crystal	space group	system	theory	remark	result
melt-quenched amorphous InGaZnO4 (quench rate 3 K/ps)	-	Ga atom (bonded to 4 O; 2.46 Å from the defect) at an O vacancy holding two H (charge +2; as one H on metal and a hydroxyl; the missing O was bonded to 2 In, 1 Ga and 1 Zn; nearest metals Ga at 1.9 Å, Zn at 2.1 Å, In at 2.3 Å, In at 2.5 Å and Zn at 3.3 Å)	HSE06 on r2SCAN geometries	such values missed their lab check; a learned potential made the glass	C_Q(⁷¹Ga) 19.9 MHz
Cl-covered Co(0001) (1.2 Cl atoms per nm² on the terrace)	-	etch step *CoCl + *Cl → CoCl2(g) (the Co is an adatom, and takes Cl from the terrace), 0.84 nm² surface cell	RPBE//r2SCAN+rVV10	not checked against measurements; a higher saddle may lie on the way; the open-shell product is less sure	E_a,overall (largest rise from any state to a later one, incl. desorption) 2.14 eV
sublimation Cu2(iPr-amd)2(s) → Cu2(iPr-amd)2(g)	-	4 formula units per primitive cell of the C2/c molecular crystal	rev-vdW-DF2	this method missed its lab check on differences between like compounds	zero-point energy difference (gas − solid) -2.8 kJ/mol
amorphous TiO2 with 4.1×10¹⁴ OH/cm²	-	reaction [C2H5O]* + Ru(tmm)(CO)3 → [C2H5O]Ru(tmm)(CO)2* + CO (Ru(tmm)(CO)3 = tricarbonyl(trimethylenemethane)ruthenium) at a full inhibitor layer of ethanol (bound by EtOH + OH* → C2H5O* + H2O; 4.1 per nm²), less one molecule per cell,, surface cell area 1.46 nm², p = 10 Pa	transition-state theory on r2SCAN+rVV10	not checked against measurements; an unconfirmed saddle; one patch of a glass that a learned potential made; with estimated vibrations	Arrhenius activation energy E_a with the adsorbed state as initial state, T = 250 °C 1.59 eV; log10(ν / s⁻¹) of the reaction out of the adsorbed state at 250 °C 12.6; log10 of the rate constant from the adsorbed state in s⁻¹ at 250 °C -2.7; log10 of the backward rate constant (s⁻¹) at 250 °C 5.9; log10 of the reaction probability at 250 °C -15.3
bare wurtzite ZnO(10-10) surface	-	surface Zn atom (bonded to 3 O, and to Cl of the adsorbate; 0.1 Å below the adsorbate-free surface's top heavy atom) beside the adsorbed product of the step MoO2Cl2 → MoO2Cl* + Cl*, adsorbed at a surface density of 0.75 × 10¹⁴ per cm²	HSE06 ΔSCF on r2SCAN+rVV10 geometries	its lab check passed, but had no case like this; its calibration, in a metal, may not carry over; the product may have lower forms	Zn 2p3/2 XPS binding energy referred to the vacuum level of the surface before adsorption and calibrated to a single measured peak 1026.45 eV
a 6-atom Rh cluster on α-cristobalite SiO2(101) with 4.9 Cl per nm²	-	lowest form found, unreacted with the surface	rev-vdW-DF2	the same calculation in r2SCAN+rVV10 missed its lab check; may include a change of the surface itself; an atom lies within the surface; rests on an intact structure that is metastable against reacting with the surface	island binding energy per atom with respect to well-separated adatoms (> 0 if bound) 1.88 eV; energy required to detach a single atom from the cluster onto the bare surface as an isolated adatom 2.45 eV; formation energy per atom relative to the bulk metal 2.57 eV; binding energy per atom relative to free atoms (positive = bound) 3.54 eV; E_4 + E_2 − E_N (adsorbed clusters, N the total number of atoms) 3.95 eV; E_3 + E_3 − E_N (adsorbed clusters, N the total number of atoms) 5.32 eV
wurtzite GaN with In on 33.3% of the cation sites	-	(0001) film at 0% biaxial strain, one quasi-random Ga32In16N48 cell, uniform polarization reversal through the layered hexagonal structure	r2SCAN+rVV10	not checked against measurements	ferroelectric switching barrier 519.9 meV per formula unit; energy offset of the reversed-polarization state from the starting state, without dopant migration 0.2 meV per formula unit; P_sp (half the switching charge along c) 124.0 μC/cm²
the gas-phase dissociation WOS2 → WOS + S	-	-	B2GP-PLYP-D3(BJ)//ωB97X-D3(BJ)	not checked against measurements; a ground state's spin is unsure	energy required to break the bond at T = 0 K 4.93 eV
dipolar dissociation (DD) channel e⁻ + MoF(OH) → [OH]⁻ + [MoF]⁺ + e⁻ (gas phase)	-	-	B2GP-PLYP-D3(BJ)//ωB97X-D3(BJ)	not checked against measurements	thermochemical onset at 0 K 10.40 eV
acac adsorbed on Ru(10-15)	-	acac: acetylacetonate	optB88-vdW//rev-vdW-DF2	the same calculation in rev-vdW-DF2 missed its lab check	reaction energy to form it from the gases CH4, H2O and H2 2.78 eV
aqueous-phase breaking of the Si-H bond of Si(OH)2F-H by the F⁻ ion	-	microsolvated by 3 extra waters, 1 mol/L etchant, associative route	ωB97M-V/C-PCM//B3LYP-D4	this method missed its lab check	reactant-complex free energy at 25 °C, referenced to the free reactants 4.1 kJ/mol; ΔG‡(TS1) vs. separated reactants (Si–F formation, 25 °C) 13.9 kJ/mol; G_rel of the 1st intermediate (adduct, T = 25 °C, referenced to separated reactants) -6.5 kJ/mol; ΔG of TS2 vs. separated reactants (Si–H cleavage, 25 °C) 69.5 kJ/mol; ΔG(IM2) relative to isolated reactants (bond cleaved, new group on central atom, T = 25 °C) 52.2 kJ/mol; relative free energy of TS3 (2 H transfers, 25 °C, isolated reactants = 0) 56.3 kJ/mol
unsupported monoclinic θ-Al2O3(001) film (C2/m, 6 cation layers)	-	indexed on a 11.8 × 2.9 × 5.6 Å cell, 2×1 cell, with 1 × (O added as a peroxide) on each face per 34 Å² cell	r2SCAN+rVV10	not checked against measurements	surface energy per unit area (mean of both faces, relative to the crystal and free O2 at 0 K) 1.99 J/m²; total energy minus the energies of α-phase bulk (corundum, R-3c) and isolated O2 at 0 K 431.4 meV per cation; energy of the crystal that it was cut from relative to the bulk α (corundum, R-3c) phase 76.9 meV per cation; peroxide formation energy per added O, referenced to the clean slab and O2 (negative = exothermic) -1.564 eV; absolute vacuum-level difference between the two surfaces 0.00 eV; ΔIP vs. bare film (bulk VBM reference, mean of both surfaces) -0.55 eV
ZrO2:Al (Pca2₁, 6.25% cation-site substitution, 1.56% of O sites vacant for charge balance)	-	(001) thin film, in-plane biaxial strain +1%, one Zr30Al2O63 quasirandom supercell, homogeneous ferroelectric switching along the polar/spacer layer-exchange path	r2SCAN+rVV10	not checked against measurements	ferroelectric switching barrier 17.9 meV per formula unit; energy offset of the reversed-polarization state from the starting state, without dopant migration 15.9 meV per formula unit; P_sp (half the switching charge along c) 36.1 μC/cm²
amorphous HfO2 on single-layer WSe2	-	O dangling bond (backed by two Hf) (charge -1; 1.5 Å into the amorphous HfO2 from the interface; nearest its centre are O at 0.0 Å, Hf at 1.9 Å and Hf at 2.0 Å) in a stack	PBEsol on HSE06+D3(BJ) geometries	atoms' shifts narrowly missed their lab check; one small model of the interface	defect-induced initial-state O 1s core-level shift for one atom 0.0 Å from the defect center -1.69 eV; defect-induced initial-state Hf 4f core-level shift for one atom 1.9 Å from the defect center -0.51 eV; defect-induced initial-state Hf 4f core-level shift for one atom 2.0 Å from the defect center -0.44 eV; defect-induced initial-state O 1s core-level shift for one atom 2.6 Å from the defect center -0.29 eV; mean defect-induced chemical shift of the oxygen 1s binding energy (initial state, 2 atoms at 2.7 Å from the defect centre) -0.29 eV; defect-induced initial-state O 1s core-level shift for one atom 2.8 Å from the defect center -0.27 eV
interstitial molecular O2 in amorphous In-Ga-Zn-O with In:Ga:Zn of 1:1:2	-	site next to a void, relaxing at q = 0 to triplet O2 with no O–metal bonds, Fermi level at the CBM, referenced to gas-phase O2	r2SCAN meta-GGA	a learned potential made the glass; not checked against measurements, and a related check on crystals missed; without dispersion; one site in one model	E^f (q = 0) 0.83 eV; E^f (q = -1) 0.71 eV; E^f (q = -2) 0.51 eV
CsCl-type RhZn	-	-	RPBE//rev-vdW-DF2	not checked against measurements	Gibbs free energy of formation at 200 °C (harmonic approximation) -0.345 eV atom⁻¹; Gibbs free energy of formation at 300 °C (harmonic approximation) -0.342 eV atom⁻¹; Gibbs free energy of formation at 400 °C (harmonic approximation) -0.338 eV atom⁻¹
Si(100)-(2×1), with one H on each dimer atom, then modified (added HCl: 0.8 per nm²)	-	recoil ejection of H from the surface, kick along the outward normal to the H atom, which has 1 H-Si bond to the surface and lies 0.49 Å below the highest atom, 1.18 nm² cell at 0 K, one trajectory after a recoil of 3.693 eV	r2SCAN molecular dynamics	-	height gained by the hydrogen atom after 2.14 fs 0.53 Å; height gained by the hydrogen atom after 4.95 fs 1.05 Å; height gained by the hydrogen atom after 9.2 fs 1.56 Å; height gained by the hydrogen atom after 15.28 fs 2.06 Å
bare Mo(110)	-	bis(diethylamino)silane adsorbed on a full inhibitor layer of (dimethylamino)trimethylsilane (bound by SiMe3(NMe2) → SiC5H14N* + ½ H2; 2.0 per nm²), 1.54 nm² cell, gas at 10 Pa	transition-state theory on r2SCAN+rVV10	not checked against measurements; with estimated vibrations	log10(θ) at adsorption-desorption equilibrium for the intact molecule, 250 °C, reactions ignored -10.0
gaseous AlMe(NMe3)	-	name: methyl(trimethylamine)aluminium	r2SCAN-D4//ωB97X-D3(BJ)	not checked against measurements	IP_vert 6.11 eV; adiabatic IE 5.72 eV
gaseous Ag(NH2)	-	-	PBE0-D3(BJ)	-	Ag-N bond distance, center to ligand 2.050 Å; intrinsic atomic orbital (IAO) charge of the central Ag atom 0.46 e; net atomic charge of the central silver atom by Bader partitioning 0.39 e
baddeleyite-type HfO2	-	nearest-neighbor Ti_Hf–O_i pair, lowest-energy configuration for each charge state	DD-r2SCAN	the supercell may bias an open shell's anisotropy; not checked against measurements	lowest principal elastic dipole moment at charge +1 and E_F = E_v (positive sign: defect expands the lattice) -8.5 eV; middle eigenvalue of the elastic dipole tensor, charge state +1, E_F at the valence band maximum (positive for lattice expansion) 5.0 eV; largest principal elastic dipole component, q = +1, Fermi level referenced to and set at the VBM (positive sign for lattice dilation) 7.7 eV
tetragonal ordered Ge0.25Si0.75	#115	Ba_Ge defect, alloy with an ordered atomic arrangement	r2SCAN with HSE06 band edges	such peaks were too low in GaN; this method missed its lab check on levels	luminescence band maximum for radiative capture of a hole by the defect with charge -1 0.51 eV
gaseous BaF	-	name: barium monofluoride	binary-encounter-Bethe (BEB) theory on Hartree-Fock orbitals with an ωB97M-V threshold	not checked against measurements; too low, as an outer core shell is left out	peak electron-impact total ionization cross section (TICS) 7.04 Å²; electron energy E_max at peak ionization cross section 30 eV
a-Ta2O5 with OH coverage of 4.7 nm⁻²	-	surface O atom (bonded to 2 Ta, and to Hf of the adsorbate; 1.9 Å below the adsorbate-free surface's top heavy atom) beside the adsorbed product of the step O-HfCl3* + H2O → O-HfCl2(OH)* + HCl (earlier: HfCl4 binds at O-H and loses Cl as HCl), adsorbed at a surface density of 0.79 × 10¹⁴ per cm²	r2SCAN ΔSCF on r2SCAN+rVV10 geometries	its lab check passed, but had no case like this; one small patch, and a learned potential made the glass; the surface is metastable, as it has a lower form; the product may have lower forms	O 1s XPS binding energy referred to the vacuum level of the surface before adsorption and calibrated to a single measured peak 535.31 eV; ΔBE(O 1s) vs. the substrate peak 0.08 eV; initial-state term of ΔE_B(O 1s) relative to the substrate line -0.13 eV; O 1s core-level shift from the substrate line (final-state part only) 0.21 eV
P substituting for Si at the coincidence interface of Si-terminated CoSi2(111) with Ti(0001)	-	substituting on the most compressed Si site, one solute atom per 0.86 nm², matched at 7:12 surface cells, rotated by 10.9°, Ti strained by -2.2% and -2.2%	r2SCAN meta-GGA	not checked against measurements; an idealized interface, with no sites tried inside the Ti; the partner has distorted; the host has moments that may be an artifact; the interface was relaxed in a higher electronic state	segregation energy relative to a substitutional site in bulk CoSi2 (negative = favorable segregation) -0.22 eV
one Rh atom on free-standing monolayer 1H-MoTe2 with O in place of one Te of the upper face	-	-	RPBE on r2SCAN+rVV10 geometries	not checked against measurements	energy barrier for passing through the monolayer from its lowest-energy site 0.78 eV
a-Si3N4 with 4.3 NH2/nm² and 4.3 NH/nm²	-	reaction N-H* + MoCl5 → N-MoCl4* + HCl at a full inhibitor layer of benzoic acid (bound by PhCOOH + NH2* → C7H5O2* + NH3; 4.3 per nm²), less one molecule per cell,, surface cell area 1.16 nm², p = 10 Pa	transition-state theory on r2SCAN+rVV10	not checked against measurements; its edge-sharing tetrahedra may be unusually reactive; one patch of a glass that a learned potential made; the slab has a lower form; with estimated vibrations	Arrhenius activation energy E_a with the adsorbed state as initial state, T = 400 °C 1.96 eV; log10(ν / s⁻¹) of the reaction out of the adsorbed state at 400 °C 10.7; log10 of the rate constant from the adsorbed state in s⁻¹ at 400 °C -4.0; log10 of the backward rate constant (s⁻¹) at 400 °C 8.8; log10 of the reaction probability at 400 °C -16.5
two-atom system of uncharged Co and Cu in free space	-	lowest state found, impact parameter b = 0, vs. E_cm	scalar-relativistic CCSD(T)	not checked against measurements; less sure, as one determinant describes the pair poorly	minimum internuclear distance at a collision energy of 10 eV 1.427 Å; minimum internuclear distance at a collision energy of 100 eV 0.956 Å; minimum internuclear distance at a collision energy of 300 eV 0.736 Å
gas-phase dissociation CuCl(py) → Cu(py) + Cl	-	py: pyridine	B2GP-PLYP-D3(BJ)//ωB97X-D3(BJ)	not checked against measurements	energy required to break the bond at T = 0 K 5.06 eV
amorphous In-Zn oxide (In:Zn = 2:1)	-	In atom (bonded to 5 O; 2.68 Å from the defect) at an O vacancy (charge +2; the missing O was bonded to 3 In and 1 Zn; nearest metals Zn at 1.9 Å, In at 2.3 Å, In at 2.6 Å, In at 2.7 Å and In at 3.2 Å)	r2SCAN meta-GGA	such values missed their lab check, which had only other elements; a learned potential made the glass	¹¹⁵In NMR quadrupolar coupling parameter C_Q 270 MHz; quadrupolar asymmetry 0.49
amorphous phase of In-Ga-Zn-O with 3:2:1 cation stoichiometry	-	Ga atom (neighbours O at 1.82, 1.87 and 1.94 Å; nearest metal Zn at 2.80 Å; 2.2 Å from the defect) with the most spin in its sphere at an O vacancy (charge +1; the missing O was bonded to 1 In and 2 Ga; nearest metals In at 2.1 Å, Ga at 2.2 Å, Ga at 2.4 Å, Ga at 3.2 Å and In at 3.8 Å)	HSE06 on r2SCAN geometries	not checked against measurements; a learned potential made the glass; this method's Ga and In couplings were 30 to 70% too small in two measured radicals; the isotropic part lacks core polarization; this form is never the stable one in HSE06	isotropic component of the ⁶⁹Ga hyperfine coupling tensor 3248 MHz; ⁶⁹Ga principal hyperfine coupling (smallest in magnitude) 3167 MHz; gallium-69 principal hyperfine parameter A of intermediate magnitude 3168 MHz; largest-magnitude principal value of the ⁶⁹Ga hyperfine tensor 3409 MHz
two-atom system of uncharged Si and Mo in free space	-	lowest-energy state found, separate α and β spatial orbitals	scalar-relativistic Hartree-Fock	unlike r2SCAN's	N_α − N_β at R = 0.4 Å 2; N_α − N_β at R = 1.2 Å 4